Calculated properties

TiCu2 [Cmcm, #63]; r2SCAN meta-GGA; electronic density of states near the Fermi level (within about 0.2 eV) 0.512 states/eV per atom; E − E(P6/mmm) -4.85 meV atom⁻¹
Ti2VMo2 [R-3m]; PET-MAD-S 1.6 (machine-learned potential); shear modulus (VRH average) 31.55 GPa; Hill Young's modulus EH 88.49 GPa; elastic tensor component C11 189.6 GPa; elastic tensor component C12 137.1 GPa; elastic tensor component C13 122.9 GPa; elastic tensor component C33 213.8 GPa
2H-WS2, +2.25% uniaxial strain along [11-20], other dimensions held; DFT-LDA; energy relative to the unstrained structure 6.459 meV atom⁻¹; uniaxial stress (+ tensile, − compressive) 5.448 GPa
ScZrGa [P4/nmm, #129]; HSE06 hybrid DFT; V/N 20.7 Å^3/atom
fluorite-type PtGa2 [Fm-3m], +1% uniaxial strain along [001]; r2SCAN meta-GGA; theoretical bandgap energy 0.00 eV [experimental value: unstrained PtGa2 (CaF2 type, Fm-3m): band gap = 0 eV (a metal, no gap)]
ZrSn2Se4Te2 [P3m1], +1.5% biaxial strain in the (0001) plane, other dimensions held; HSE06+D3(BJ); energy relative to the unstrained structure 4.210 meV atom⁻¹; mean biaxial stress (tension positive) 1.784 GPa
GaSeF [C2/m]; HSE06+D3(BJ); theoretical bandgap energy 3.08 eV
Al3As2Sb [Imm2, #44]; r2SCAN meta-GGA; electron band mass 0.33 m₀